Calculated properties

With GGA-PBE, we obtain for AgLaSeTe [P21/c, no. 14] an enthalpy of formation of -1.22 eV atom⁻¹.
With GGA-PBEsol, we obtain for IrAl3 intermetallic [C2/m, no. 12] a volume of 14.5 Å³ per atom.
With AM05, we obtain for 2H-AlCuO2 [P63/mmc, no. 194] a ΔE relative to P3m1 of -470.1 meV/atom.
Calculations on the manganese nickel thallium phosphide Mn12Ni9Tl2P6 [Fm-3m, no. 225] with GGA-PBE yield a magnetic moment per atom of 0.00 μB per atom.